Calculated properties

LDA on r²SCAN+rVV10 geometries gives a substrate-free ZrO2 film 6 cation layers thick, cut parallel to the (101) plane of the tetragonal P42/nmc crystal (indexed on a 3.6 × 3.6 × 5.2 Å cell, clean surfaces, 1 Y substituting for Zr and 1 interstitial H per 45 Å² cell, dopants in the subsurface cation layer) (remark: not checked against measurements) an energy of solution with bixbyite Y2O3 and H2O as reactants and monoclinic ZrO2 as product of -0.414 eV per Y and a change in vacuum-level discontinuity on dopant incorporation (surface near the dopants minus remote surface) of 0.29 eV.